Simulation summary

formula & space group & system & method & remark & result & measured \\
\hline
zirconium molybdenum oxide ZrMoO4 & #12 & - & r2SCAN+U & - & 1D u_rms(Zr) at 298 K 0.069 Å; 1D u_rms(Mo) at 298 K 0.056 Å; 1D u_rms(O) at 298 K 0.077 Å & - \\
Rb2BaPt2(CN)8 & #123 & - & DFT-r2SCAN & - & 1D u_rms(Rb) at 0 K 0.061 Å; 1D u_rms(Ba) at 0 K 0.042 Å; 1D u_rms(Pt) at 0 K 0.040 Å; 1D u_rms(C) at 0 K 0.068 Å; 1D u_rms(N) at 0 K 0.085 Å & - \\
LiSrSbS3 & P21/c & electrons & HSE06 with spin–orbit coupling & - & Seebeck coefficient S at T = 900 K and doping concentration 1e+18 cm⁻³ -566 μV/K; Seebeck coefficient S at T = 900 K and doping concentration 1e+19 cm⁻³ -369 μV/K; Seebeck coefficient S at T = 900 K and doping concentration 1e+20 cm⁻³ -186 μV/K; Seebeck coefficient S at T = 900 K and doping concentration 1e+21 cm⁻³ -65 μV/K & - \\
cadmium sulfide CdS & #136 & 300 K & r2SCAN+rVV10 & - & a-axis lattice thermal conductivity 4.0 W m-1 K-1; lattice thermal conductivity along the b axis 4.0 W m-1 K-1; lattice thermal conductivity along [001] 5.4 W m-1 K-1 & CdS (greenockite, P63mc): thermal conductivity = 14 W/(m K) (in the basal plane), thermal conductivity = 16 W/(m K) (along c) \\
ZrNbO4 & C2/m & - & DFT-r2SCAN & - & dNN(Zr–O) 1.90 Å; dNN(Nb–O) 1.99 Å & - \\
maricite-type AgMnVO4 & - & - & r2SCAN+U and HSE06 & - & ε_inf 4.59; ε0 − ε∞ 10.8; refraction index 2.14; double refraction 0.036; sub-gap reflectivity R 0.132; high-frequency polarizability α∞ 11.4 Å³ per formula unit & - \\
barium zinc germanide BaZnGe & #194 & - & r2SCAN with spin–orbit coupling & The undoped crystal's own electrons and holes change the coefficient by 10 μV/K or more up to 10²¹ per cm³ at 300 K, up to 10²¹ at 600 K and up to 10²¹ at 900 K, and the second set's often at heavier doping and lower temperature too. Those values, of which some even have their sign reversed, hang on the overlap, and on giving electrons and holes the same relaxation time. r2SCAN can close a real gap. HSE06 gives these bands no gap & a-axis electrical conductivity per relaxation time σ/τ of the undoped material at 300 K 91 ×10¹⁸ per Ω m s; a-axis electrical conductivity per relaxation time σ/τ of the undoped material at 600 K 92 ×10¹⁸ per Ω m s; a-axis electrical conductivity per relaxation time σ/τ of the undoped material at 900 K 95 ×10¹⁸ per Ω m s; relaxation-time-normalized electrical conductivity of the undoped crystal parallel to the c axis at 300 K 26 ×10¹⁸ per Ω m s; relaxation-time-normalized electrical conductivity of the undoped crystal parallel to the c axis at 600 K 26 ×10¹⁸ per Ω m s; relaxation-time-normalized electrical conductivity of the undoped crystal parallel to the c axis at 900 K 27 ×10¹⁸ per Ω m s & - \\
NiSiO3 & #15 & 300 K & r2SCAN+U & - & third-order anharmonic force in classically sampled thermal configurations as a percent of the harmonic force 14; four-phonon share of heat-carrying phonon scattering in per cent 12; off-diagonal contribution to lattice thermal conductivity in percent 9 & - \\
BaSb2O6 & P-31m & electrons & r2SCAN with spin–orbit coupling & - & Seebeck coefficient S at T = 300 K and doping concentration 1e+18 cm⁻³ -390 μV/K; Seebeck coefficient S at T = 300 K and doping concentration 1e+19 cm⁻³ -201 μV/K; Seebeck coefficient S at T = 300 K and doping concentration 1e+20 cm⁻³ -63 μV/K & - \\
strontium scandium aluminum oxide Sr2ScAlO5 & #46 & hole carriers & r2SCAN with spin–orbit coupling & - & Seebeck coefficient S at T = 900 K and doping concentration 1e+18 cm⁻³ 722 μV/K; Seebeck coefficient S at T = 900 K and doping concentration 1e+19 cm⁻³ 524 μV/K; Seebeck coefficient S at T = 900 K and doping concentration 1e+20 cm⁻³ 328 μV/K; Seebeck coefficient S at T = 900 K and doping concentration 1e+21 cm⁻³ 151 μV/K & - \\
yttrium silver germanide Y3Ag4Ge4 & #71 & - & DFT-r2SCAN & - & temperature coefficient of resistivity at 300 K 0.35 % per K; electrical resistivity at 77 K 6.3 micro-ohm cm; 8 nm wire resistivity at 300 K along the best of three axes 40 micro-ohm cm; current-weighted electron mean free path at 300 K 11 nm; transport relaxation time τtr (Drude model, 300 K) 16 fs; κel at 300 K from the Wiedemann–Franz relation 22 W m-1 K-1 & - \\
potassium lithium niobium oxide KLi4NbO5 & #2 & - & DFT-r2SCAN & - & 1D u_rms(K) at 298 K 0.131 Å; 1D u_rms(Li) at 298 K 0.100 Å; 1D u_rms(Nb) at 298 K 0.067 Å; 1D u_rms(O) at 298 K 0.089 Å & - \\